First-principles data

According to r²SCAN, dilute-limit Zr incorporation in C₅Ti₆ in C2/m has an E_sol(Zr) of -0.49 eV, an enthalpy of solution of Zr at saturation of 0.52 eV and a relaxation volume of the Zr solute of 5.8 Å^3.

At the r²SCAN level, dilute-limit Zr incorporation in WC-type tantalum nitride shows an E_sol(Zr) of -1.73 eV, an enthalpy of solution of Zr at saturation of 1.09 eV and a relaxation volume of the Zr solute of 3.0 Å^3.

According to r²SCAN, dilute-limit Zr incorporation in CoIr₃ in I4/mmm has an E_sol(Zr) of -1.88 eV, an enthalpy of solution of Zr at saturation of 1.33 eV and a relaxation volume of the Zr solute of 9.1 Å^3.